Calculated properties

formula; space group; case; measured; functional; remark; electron affinity [eV]
chalcopyrite copper gallium diselenide(110) surface; I-42d, No. 122; 5.9 Å slab; CuGaSe2 (I-42d): electron affinity = 4 eV; HSEsol; -; 4.69
HfZr2SiC4(11-20) surface; P3m1, No. 156; 5.2 Å slab; -; DFT-PBEsol; -; 3.02
Ca2AlGeAs(010) surface; P2_1/m, No. 11; 12.7 Å slab; -; EV93; -; 2.79
C3NH5Br; P-1, No. 2; two-dimensional structure, 1L; -; DFT (LDA); -; 3.32
CaSiN2 (calcium silicon nitride); I-42d, No. 122; (110) face, 3.7 Å slab; -; DFT (LDA); -; 1.91
Cs4RuO4(001) surface; I4/m, No. 87; 5.9 Å slab; -; DFT-r2SCAN; not the ground state; 1.16
WSSe; Pm; sheet, 1 layer; -; HSE06+D3(BJ); -; 3.62
AgAuCl4 (silver tetrachloroaurate); -; two-dimensional structure; -; DFT-r2SCAN; -; 5.89
Hf3TiS3Se5; Pm, No. 6; two-dimensional structure, 1L; -; rVV10; -; 5.48
NaLi4NBr2(11-20) surface; R-3m, No. 166; 7.6 Å slab; -; DFT-HSE06; -; 1.87
LaAgO; P4/nmm; (100) surface, 6.0 Å film; -; DFT-PBEsol; -; 2.26
Pb4SSe3(001) surface; P2_1/m, No. 11; 12.1 Å slab; -; DFT-HSE06; -; 3.16
In4GaAs3Sb2(010) surface; Cm, No. 8; 8.7 Å slab; -; DFT-HSE06; -; 3.69
FrCuAs(010) surface; C2/m, No. 12; 8.3 Å slab; -; DFT-PBEsol; -; 3.77
BAs (boron arsenide); -; (110)-oriented film, slab thickness of about 12 Å; -; DFT-PBEsol; -; 5.05
Ga2SeTe2(010) surface; Cc, No. 9; 10.5 Å slab; -; HISS; -; 4.20
IrSb2(010) surface; P2_1/c, No. 14; 6.6 Å slab; -; TPSS; -; 4.39
BeCu2I4; I-42m; (101) surface, 10.5 Å film; -; HISS+SOC; -; 2.14
KHO(010) surface; P2_1/c, No. 14; 5.9 Å slab; -; DFT-HSE06; -; 0.71
Pb5SnS6(110) surface; P2/m, No. 10; 7.2 Å slab; -; DFT-r2SCAN; -; 3.97
Na5InO4(010) surface; Pmmn, No. 59; 3.8 Å slab; -; DFT-r2SCAN; -; 2.37
Ga5P3As2(100) surface; C2, No. 5; 8.7 Å slab; -; DFT-PBEsol; -; 4.02
CsPb2F5(100) surface; I4/mmm, No. 139; 4.7 Å slab; -; DFT-PBEsol; doubtful: the cells may differ in a second way, such as a distortion that only some of them made, so their differences needn't come from the stated change; 1.27
Na2SrO2(11-20) surface; P-3m1, No. 164; 11.2 Å slab; -; DFT-PBEsol; -; 1.67